{"compound": "B1 lead sulfide", "system": "(001) surface plane, 11.8 Å thick layer", "observed": "PbS (Fm-3m): electron affinity = 4.6 eV (300 K)", "method": "TPSS", "CBM depth below vacuum [eV]": 3.1}
{"compound": "GaAlN2", "space_group": "P3m1", "system": "(11-20) surface plane, 7.9 Å thick layer", "method": "PBEsol", "CBM depth below vacuum [eV]": 3.6}
{"compound": "AlBN2", "space_group": "Pmc21", "system": "(010) surface, 15.1 Å film", "method": "PBEsol", "CBM depth below vacuum [eV]": 3.1}
{"compound": "zinc blende gallium antimonide", "system": "(110) surface plane, 17.1 Å thick layer", "observed": "electron affinity = 4.06 eV (single crystal, (110) face, photoelectric threshold minus gap)", "method": "r2SCAN", "CBM depth below vacuum [eV]": 4.0}
{"compound": "bcc mercury", "system": "(001) surface plane, 3.8 Å thick layer", "method": "WC", "CBM depth below vacuum [eV]": 3.8}
{"compound": "SnSiGe2", "space_group": "I-42d", "system": "(110) surface plane, H-capped slab of thickness 8.4 Å", "method": "HSE06@PBE", "CBM depth below vacuum [eV]": 3.1}
{"compound": "Ga3AlAs4", "space_group": "Cm", "system": "(010) surface plane, 10.2 Å thick layer", "method": "SCAN", "CBM depth below vacuum [eV]": 3.9}
{"compound": "rutile titanium dioxide", "space_group": "P42/mnm", "system": "(110) surface plane, 13.1 Å thick layer", "observed": "TiO2 (rutile, P42/mnm): electron affinity = 4 eV", "method": "PBEsol", "CBM depth below vacuum [eV]": 5.3}
{"compound": "Ga3PAs2", "space_group": "Imm2", "system": "(100) surface, 5.9 Å film", "method": "PBEsol", "CBM depth below vacuum [eV]": 4.9}
{"compound": "Na5LiC6", "space_group": "Imm2", "system": "(010) surface plane, 18.2 Å thick layer", "method": "r2SCAN", "CBM depth below vacuum [eV]": 1.3}
{"compound": "SnPb3S2Se2", "system": "sheet", "method": "PBEsol", "remark": "doubtful", "CBM depth below vacuum [eV]": 3.0}
{"compound": "MoSTe", "space_group": "R3m", "system": "sheet, 1 layer", "method": "r2SCAN+D3(BJ)", "remark": "doubtful", "CBM depth below vacuum [eV]": 4.9}
{"compound": "CaGa2P2", "space_group": "P63/mmc", "system": "(11-20) surface plane, 7.7 Å thick layer", "method": "PBE", "CBM depth below vacuum [eV]": 3.6}
{"compound": "HfSnO4", "space_group": "P2/c", "system": "(001) surface plane, 5.3 Å thick layer", "method": "PBE+rVV10L", "CBM depth below vacuum [eV]": 4.0}
{"compound": "CdPbO2", "space_group": "P4mm", "system": "2D sheet, 1 monolayer", "method": "LDA", "remark": "doubtful", "CBM depth below vacuum [eV]": 2.3}
{"compound": "TiGeO4", "space_group": "P-421m", "system": "(001) surface plane, 17.6 Å thick layer", "method": "HSE06", "CBM depth below vacuum [eV]": 3.6}
{"compound": "SnSiO4", "space_group": "Cmmm", "system": "(010) surface plane, 16.1 Å thick layer", "method": "HSE06@PBE", "CBM depth below vacuum [eV]": 5.2}
{"compound": "W2S3Se", "space_group": "C2/m", "system": "sheet, 2 layers", "method": "PBEsol+D3(BJ)", "CBM depth below vacuum [eV]": 4.2}
{"compound": "NaLaO2", "system": "(110) film, about 8 Å thick", "method": "r2SCAN", "CBM depth below vacuum [eV]": 1.3}
{"compound": "CdHgZnTe3", "space_group": "Imm2", "system": "(100) surface plane, 6.7 Å thick layer", "method": "HSE06@PBE", "CBM depth below vacuum [eV]": 3.7}
{"compound": "Ta2O5 (tantalum pentoxide)", "space_group": "Pmmn", "system": "(010) surface plane, 6.5 Å thick layer", "observed": "Ta2O5 (phase not stated): electron affinity = 3.3 eV", "method": "HSE06@PBE", "CBM depth below vacuum [eV]": 3.0}
{"compound": "Ga5As4Sb", "space_group": "Cm", "system": "(010) surface, 4.1 Å film", "method": "PBEsol", "CBM depth below vacuum [eV]": 3.8}
{"compound": "β-gallium(II) sulfide", "space_group": "P63/mmc", "system": "2D sheet, 4 ML", "method": "HSE06@PBE", "CBM depth below vacuum [eV]": 3.7}
{"compound": "Sb4SeTe5", "space_group": "C2/m", "system": "2D sheet, 2 ML", "method": "HSE06@PBE", "CBM depth below vacuum [eV]": 4.3}
{"compound": "TlVO3 (thallium metavanadate)", "space_group": "Pbcm", "system": "(010) surface plane, 16.4 Å thick layer", "method": "PBEsol", "CBM depth below vacuum [eV]": 4.3}
{"compound": "InGaS2", "space_group": "R3m", "system": "sheet, 4 layers", "method": "r2SCAN+rVV10", "remark": "doubtful", "CBM depth below vacuum [eV]": 5.5}
{"compound": "WSTe", "space_group": "P63mc", "system": "2D sheet, 2 ML", "method": "PBE+D3(BJ)", "remark": "doubtful", "CBM depth below vacuum [eV]": 3.0}
{"compound": "In3Se2S", "space_group": "Cm", "system": "2D sheet, 2 ML", "method": "optB88-vdW", "CBM depth below vacuum [eV]": 5.0}
{"compound": "quartz-type germanium dioxide", "system": "(0001) surface plane, 13.4 Å thick layer", "method": "HSE06@PBE", "CBM depth below vacuum [eV]": 4.7}
{"compound": "GeSiO4", "space_group": "P-421m", "system": "(001) surface, 16.7 Å film", "method": "PBE+D3(BJ)", "CBM depth below vacuum [eV]": 5.2}
{"compound": "Na4ZnCdS4", "space_group": "I222", "system": "(001) surface plane, 16.3 Å thick layer", "method": "HSE06@PBE", "CBM depth below vacuum [eV]": 2.4}
{"compound": "c-silicon", "system": "(001) surface plane, H-capped slab of thickness 6.8 Å", "method": "PBEsol", "CBM depth below vacuum [eV]": 3.7}